Computed values

Compound & Space group & System & Functional & Remark & Result & lab value \\
\hline
GaSbP2 & P-4m2 & on the lattice of GaAlP2 & PBEsol+D3(BJ) & - & density of states within about 0.2 eV of the Fermi energy 0.586 states/eV per atom & - \\
intermetallic NiCu & C2/m & - & r2SCAN meta-GGA & doubtful & density of states within about 0.2 eV of the Fermi energy 1.031 states/eV per atom & - \\
ZrTiSi$_2$ (zirconium titanium silicide) & P2$_1$/m & (010) biaxial strain, ε = +1% & GGA-PBEsol & - & density of states within about 0.2 eV of the Fermi energy 0.333 states/eV per atom & - \\
face-centered cubic Ti & - & - & GGA-PBE & - & density of states within about 0.2 eV of the Fermi energy 1.737 states/eV per atom; Fermi velocity averaged over the Fermi surface 3.358 10⁵ m/s; G$_H$ 37.39 GPa; aggregate Young's modulus Y (VRH) 100.7 GPa; energy relative to hcp 57.47 meV per atom; ν (Hill average) 0.346 & Ti (P63/mmc): Poisson's ratio = 0.34 (>99% pure); Ti (hcp, P63/mmc): Young's modulus = 116 GPa; Ti (α, P63/mmc): shear modulus = 42 GPa (300 K) \\
PdNi$_2$TaTi$_2$Ge$_3$ & Amm2 & (001) biaxial strain, ε = +0.75% & GGA-PBE & doubtful: the average over energy may be far from the value at the Fermi level itself, and can even change the other way & density of states within about 0.2 eV of the Fermi energy 0.532 states/eV per atom & - \\
intermetallic PtCu & Cmmm & - & rev-vdW-DF2 & - & density of states within about 0.2 eV of the Fermi energy 0.431 states/eV per atom; Fermi velocity averaged over the Fermi surface 7.547 10⁵ m/s & - \\
intermetallic AuGaAl & R$\bar{3}$m & - & GGA-PBEsol & - & density of states within about 0.2 eV of the Fermi energy 0.283 states/eV per atom & - \\
β-LiAl & Fd-3m & at 2.5 GPa & GGA-PBEsol & - & density of states within about 0.2 eV of the Fermi energy 0.175 states/eV per atom; Fermi velocity averaged over the Fermi surface 5.500 10⁵ m/s & - \\
NbV$_2$Si$_6$ (niobium vanadium silicide) & C222 & - & TPSS & - & density of states within about 0.2 eV of the Fermi energy 0.480 states/eV per atom & - \\
Co4C2AsCl & P-6m2 & - & r2SCAN meta-GGA & - & density of states within about 0.2 eV of the Fermi energy 0.397 states/eV per atom & - \\
intermetallic TaMo & Cmmm & +1.6% (001) biaxial strain, out-of-plane dimension fixed & r2SCAN meta-GGA & - & density of states within about 0.2 eV of the Fermi energy 0.744 states/eV per atom; Fermi velocity averaged over the Fermi surface 6.377 10⁵ m/s & - \\
CuFeF$_4$ (copper iron fluoride) & Cmmm & - & GGA-PBEsol & doubtful & density of states within about 0.2 eV of the Fermi energy 0.552 states/eV per atom; spin polarization near the Fermi level -98.41 % & - \\